formula, symmetry, case, method, remark, highest zone-center phonon [cm⁻¹]
SnSe, -, "atomically thin sheet, isotropic in-plane strain of +3%", SevenNet-0 (machine-learned potential), without LO-TO splitting, 161
Sn3Bi2Se6, P-31m, -, MACE-MPA-0 (machine-learned potential), without LO-TO splitting, 152
CaAg2SnS4, #121, -, PET-OMAD-S (machine-learned potential), without LO-TO splitting, 340
Li2LuMnSe4, #10, -, PET-OMat-S (machine-learned potential), without LO-TO splitting, 265
Sr2ZnGeN, #11, -, PET-OMat-S (machine-learned potential), without LO-TO splitting, 546
C52H32N6, P-1, -, SevenNet-0+D3(BJ) (machine-learned potential), without LO-TO splitting, 3190
Y3NbO7, #62, -, DFT (r2SCAN), without LO-TO splitting, 900
Sb2GaPAs2, Imm2, on the lattice of In2GaPAs2, MACE-MPA-0 (machine-learned potential), without LO-TO splitting, 318